{"compound": "low-cristobalite SiO₂(101) carrying 4.9 single (Q³) SiOH groups per 100 Å²", "system": "reaction O-H* + Ta(OMe)5 → O-Ta(OMe)4* + MeOH (first ligand exchange), simulation cell of area 1.63 nm²", "method": "r2SCAN+rVV10", "energy of the slab's highest occupied state with respect to vacuum after reaction and desorption of any gaseous byproduct [eV]": -6.94, "lowest unoccupied energy level of the product slab with respect to vacuum, without any gaseous by-product [eV]": -1.57, "μ_after − μ_before for the surface in this step (per cell, outward component, without any gaseous product) [e Å]": 0.65}
{"compound": "H-terminated Si₀.₅Ge₀.₅(100)-(2×1) with one H per dimer atom", "system": "etch step Cl2(g) → Cl (on a further Si) + Cl (on the site's neighbour Si), with the surface's Si-Si parted, and Si-H formed (the first reaction of Cl2 near the Si-Si back bond of (*GeH)(*Si)2SiH), near the site: one Si that starts bonded to Si at 2.35, Ge at 2.38, Ge at 2.40 and Ge at 2.41 Å, 1.22 nm² cell", "method": "r2SCAN+rVV10", "remark": "its k-points omit Γ, so the gap may be too wide; one random arrangement of the alloy", "E_HOMO (slab, before reaction, vs. vacuum) [eV]": -5.06, "slab LUMO energy vs. vacuum before the reaction step [eV]": -3.37}
{"compound": "amorphous Si₃N₄ with surface concentrations [F] = 4.3 nm⁻² and [NH] = 4.3 nm⁻²", "system": "etch step (*N)2(*NH)SiF + HF(g) + HF(g) → (*N)(*NH)SiF2 + *NH + HF(g) (HF breaking the Si-N back bond (to *N), with a second HF as the proton's relay), Si site with initial bond lengths Si-F 1.59 Å and Si-N 1.69, 1.80, 1.84 Å, breaking the 1.80 Å bond, 1.16 nm² cell", "method": "r2SCAN+rVV10", "remark": "a ligand bridges two atoms, which the equation doesn't show; its edge-sharing tetrahedra may be unusually reactive; one patch of a glass that a learned potential made; one site of one small amorphous model; the surface is metastable, as it has a lower form", "slab HOMO energy vs. vacuum after reaction, with any gas-phase product removed [eV]": -6.34, "vacuum-aligned lowest unoccupied level of the product slab, free of gaseous products [eV]": -2.06, "outward dipole difference per cell, μ_final − μ_initial, between the surfaces after and before the step, with any gaseous product desorbed [e Å]": -0.02}
{"compound": "fluorine-passivated Si(100)-2×1 surface with one fluorine atom on each dimer atom", "system": "etch step F2(g) → F (on a further Si) + F (on the site's neighbour Ge and the site's own Si), with the surface's Ge-Si (the named bond) parted (the first reaction of F2 near the Si-Ge back bond of (*Ge)(*Si)(*SiF)SiF; Ge in place of one of the site's Si neighbours), in-plane cell area of 1.18 nm²", "method": "r2SCAN+rVV10", "remark": "its k-points omit Γ, so the gap may be too wide", "E_HOMO (slab, before reaction, vs. vacuum) [eV]": -6.74, "slab LUMO energy vs. vacuum before the reaction step [eV]": -5.31}
{"compound": "Ge(100)-(2×1), with one Br on each dimer atom", "system": "etch step (*Ge)2GeBr2 + HBr(g) → (*Ge)GeBr3 + *GeH (HBr breaking the Ge-Ge back bond; once the site has reacted with 1 HBr), 1.28 nm² cell", "method": "r2SCAN+rVV10", "remark": "includes the strain of a crowded layer; its k-points omit Γ, so the gap may be too wide", "E_HOMO (slab, before reaction, vs. vacuum) [eV]": -6.05, "slab LUMO energy vs. vacuum before the reaction step [eV]": -4.80}